## Ag2Co2In3Sb3 (P3m1)
PET-OMat-S (machine-learned potential) results
remark: without LO-TO splitting
top zone-centre optical mode: 201 cm⁻¹

## CsSe2Ti (C2/c)
r2SCAN results
E_form: -1.49 eV per atom

## Al2Ir (I41/amd), on the lattice of Al2Cu
PBEsol results
electronic density of states near the Fermi level (within about 0.2 eV): 0.380 states/eV per atom

## FPS3 (Pc)
r²SCANh results
computed lowest direct band-gap energy E_dir: 3.292 eV

## Cu7Nb (Fm-3m)
PET-OMat-S (machine-learned potential) results
V/N: 13.0 Å3/atom

## AlIn4N5 (Cm), -1% biaxial strain in the (001) plane
HSE06 results
computed lowest direct band-gap energy E_dir: 1.116 eV

## AlCuS2 (P1)
r2SCAN results
theoretical density: 3.491 g cm⁻³
mean nearest-neighbour (NN) spacing: 2.235 Å
unit-cell parameter a: 6.453 Å
b-axis lattice constant: 6.479 Å
unit-cell parameter c: 7.468 Å
expt.: AlCuS2 (chalcopyrite, I-42d): density 3.47 g/cm³

## Cu5Ta (P-62m)
HSE06 results
remark: doubtful: it includes the strain energy of another functional's geometry
ΔE (vs. P4/mmm phase): 49.30 meV per atom